r2SCAN+rVV10 predicts that Ba14Sn3As12 [R3] has a stiffness coefficient c11 of 66.9 GPa, a stiffness coefficient c12 of 22.7 GPa, a stiffness coefficient c13 of 23.1 GPa, a stiffness coefficient c33 of 54.4 GPa, a stiffness coefficient c44 of 23.9 GPa and a stiffness coefficient c14 of 2.3 GPa.